Calculated properties

Task: estimate the DFT-r2SCAN result for orthorhombic Bi2Se3 [Pnma] (element: Bi).
Answer: average screening-induced shift of the bismuth 4f7/2 level 0.31 eV

Q: What does DFT-r2SCAN give for Na2SnBi [Pbcm] (element: Bi)?
A: The average screening-induced shift of the bismuth 4f7/2 level is -0.19 eV.